## sapphire (aluminium oxide), (F_O + F_O) complex, charge -1, spin 1/2, about C1 symmetry, nucleus: F with 2 Al at 1.89 to 1.93 Å and 1 F at 2.06 Å, part of the defect, 1.89 Å from the atom with the most spin
r²SCAN on HSE06 geometries results
remark: this charge is never the stable one; in a test radical the isotropic part was over 25% off the all-electron value
isotropic ¹⁹F hyperfine coupling a: 120 MHz
axial ¹⁹F hyperfine coupling b (A∥ = a + 2b): 45.7 MHz

## monoclinic zirconium oxide, (Cl_O + F_O) complex, charge +1, spin 1/2, on the O site with 3 Zr at a mean 2.09 Å and the O site with 3 Zr at a mean 2.09 Å, about C1 symmetry, nucleus: F with 3 Zr at 2.17 to 2.30 Å, part of the defect, 2.3 Å from the atom with the most spin
HSE06 results
remark: in a test radical the isotropic part was over 25% off the all-electron value
isotropic ¹⁹F hyperfine coupling a: 6.86 MHz
axial ¹⁹F hyperfine coupling b (A∥ = a + 2b): 17.0 MHz